vdW-DF-C09 predicts that a (110) slab of bcc vanadium metal (8.4-Å-thick slab) has a work function Φ of 4.49 eV. As measured, V (bcc, Im-3m) has a work function of 4.3 eV (photoelectric emission).
r2SCAN+rVV10 predicts that a nanosheet of WSSe (No. 160) (layer count 5) (remark: doubtful) has a work function Φ of 5.75 eV.
PBEsol gives the neutral V_Sb defect (site 1 of 2) in a sheet of GeSb₂Te₄ (GST-124) (supercell of 28 atoms) (remark: doubtful) a work function Φ of 5.13 eV.
r2SCAN predicts that a (100) slab of ZrTiSi₂ (No. 31) (3.7-Å-thick slab) has a work function Φ of 4.05 eV.
PBE gives the neutral V_S defect in a sheet of NbSSe (supercell of 36 atoms) (remark: doubtful) a work function Φ of 5.38 eV.
PBE gives the (100) surface of FeCo2Ni2 (C2/m) (14.2 Å film) a work function Φ of 4.21 eV.
PBE gives a (111) film of Ag (about 7 Å thick) a work function Φ of 4.50 eV.
PBEsol predicts that a (11-20) slab of WC-type niobium(III) nitride (No. 187) (7.3-Å-thick slab) has a work function Φ of 4.12 eV. When NbN (phase not stated) is measured, the work function is 3.92 eV.
PBE gives a (111) slab of PtIn₂ (No. 225) (11.0-Å-thick slab) a work function Φ of 3.95 eV.
PBEsol predicts that a (101) slab of Zr₂Ga (No. 140) (8.4-Å-thick slab) has a work function Φ of 3.66 eV.
BLYP gives a (010) slab of Pt₂GeSi (No. 11) (3.7-Å-thick slab) a work function Φ of 4.58 eV.
revPBE gives the (10-10) surface of TaW2 (P-3m1) (15.8 Å film) a work function Φ of 4.07 eV.
PBE gives a (11-20) slab of WMoC (No. 160) (6.0-Å-thick slab) a work function Φ of 4.05 eV.
r2SCAN gives the (010) surface of RuNiGeSi (Pmn21) (16.5 Å film) a work function Φ of 4.53 eV.
HSE06 gives the (100) surface of InGa2PSb2 (I-4m2) (6.4 Å film) (remark: doubtful) a work function Φ of 4.69 eV.
LDA predicts that a sheet of ZrPI (P3m1) (3 layers) (remark: doubtful) has a work function Φ of 6.46 eV.